DFT results

| Formula | Case | Functional | Mean Ni-Si bond length between added atoms and the substrate [Å] | Mean Si-Si bond length between added atoms and the substrate [Å] |
|---|---|---|---|---|
| Si-terminated fluorite NiSi2(111) with one adsorbed Si atom per cell | termination with the outermost layer 0.78 Å above the (Ni) layer beneath it, 151 Å² surface supercell | r2SCAN | 2.45 | 2.48 |